DFT results

Q: What does BEEF-vdW give for Ir4Pt6Ni2CuAu3 in P1, No. 1 (6 GPa)?
A: The density of electronic states g(E) within roughly 0.4 eV on either side of the Fermi level is 1.204 states/eV per atom.

Task: estimate the DFT (PBEsol) result for VW4Ge3 in I4/mcm, No. 140.
Answer: density of electronic states g(E) within roughly 0.4 eV on either side of the Fermi level 0.540 states/eV per atom

Task: estimate the r2SCAN meta-GGA result for Y4Ir7Si6 in Im-3m, No. 229.
Answer: density of electronic states g(E) within roughly 0.4 eV on either side of the Fermi level 0.369 states/eV per atom, Voigt–Reuss–Hill shear modulus 108.3 GPa, Young's modulus (Voigt–Reuss–Hill average) 269.4 GPa, elastic stiffness constant C11 291.7 GPa, elastic stiffness constant C12 116.6 GPa and elastic stiffness constant C44 124.9 GPa

Q: What does DFT (PBEsol) give for SnPt3S4Se4 in P3m1, No. 156 (0.5 GPa)?
A: The density of electronic states g(E) within roughly 0.4 eV on either side of the Fermi level is 0.147 states/eV per atom.